First-principles data

* tetragonal potassium copper titanium nitride KCuTiN₂ (P4̄m2), under biaxial strain of +0.5% in the (001) plane: PBEsol volume per atom 16 Å3/atom
* trigonal Cd$_3$MgZn$_2$O$_6$ (P31m), +0.5% [11-20] uniaxial strain: MACE-MPA-0 (machine-learned potential) volume per atom 15 Å3/atom